Calculated properties

formula, system, method, remark, result
low-density amorphous InGaZnO4 (5.24 g/cm³), "In atom (bonded to 5 O; 2.72 Å from the defect) at an O vacancy holding one H (charge -1; as H on metal; the missing O was bonded to 1 In, 1 Ga and 1 Zn; nearest metals In at 1.5 Å, Ga at 1.7 Å, Zn at 1.9 Å, Zn at 3.4 Å and Zn at 3.4 Å)", r2SCAN meta-GGA, "such values missed their lab check, which had only other elements; a learned potential made the glass; metals trap two of the electrons, and in HSE06 such forms are almost never as stable as charge +1", ¹¹⁵In quadrupolar coupling constant C_Q -223 MHz; asymmetry parameter of the nuclear quadrupole interaction 0.76
amorphous SiO2 with 4.1 OH per nm², "band of the bend of OH bonded to Si (one mode per cell) at the reacting site after the step O-H* + O-Hf(NEtMe)3* → (O)2Hf(NEtMe)2* + HNEtMe (earlier: Hf(NEtMe)4 binds at O-H and loses NEtMe as HNEtMe), 1.5 nm² cell", DFT (PBEsol), "not checked against measurements; one small patch, and a learned potential made the glass; the product may have lower forms", IR intensity per cell with the field normal to the surface 3.0 km/mol
the reaction CHCH2OH* + O* → CCH2OH* + OH* on Ru(0001), -, RPBE//rev-vdW-DF2, not checked against measurements, ΔE_rxn (species adsorbed separately) 0.19 eV
surface-hydroxylated m-HfO2(-111) (2.3 OH_t and 2.3 OH_br per nm²), "C atom (bonded to 3 H and C; one of 2 alike) of intact adsorbed tricarbonyl(2,3-dimethylbutadiene)ruthenium, coverage 0.76 per nm²", r²SCAN+rVV10, -, distance from C to its nearest bonded H neighbour 1.09 angstrom; max. C-H bond distance 1.10 angstrom; internuclear distance of the carbon-carbon bond 1.50 angstrom; height above the topmost non-hydrogen atom of the adsorbate-free surface 2.1 angstrom